[rev-vdW-DF2] R-stacked bilayer of trigonal prismatic MoSe2 with the top-layer anions directly above the bottom-layer metal atoms, out-of-plane pressure of 4 GPa, stacking labeled bottom to top, anions in uppercase (remark: not checked against measurements): valence band maximum relative to the vacuum above = -5.097 eV, conduction band minimum relative to the vacuum above = -4.228 eV
[transition-state theory on ωB97M-V//r2SCAN+rVV10] Si(110) surface with Cl termination, reaction SiH4(g) + Cl* → H* + SiH3Cl(g) (exchange with a surface group; the two bonds swap partners) at a surface Si atom, surface cell area 1.25 nm² (remark: not checked against measurements; includes the strain of a crowded layer): log10 of the rate of crossing the barrier in s⁻¹ (from the gas at 1 Torr, per free site, 400 °C) = -14.6, log10 of the rate of crossing the barrier in s⁻¹ (from the gas at 1 Torr, per free site, 600 °C) = -10.7, log10 of the rate of crossing the barrier in s⁻¹ (from the gas at 1 Torr, per free site, 800 °C) = -8.2, log10 of the rate of crossing the barrier in s⁻¹ (from the gas at 1 Torr, per free site, 1000 °C) = -6.4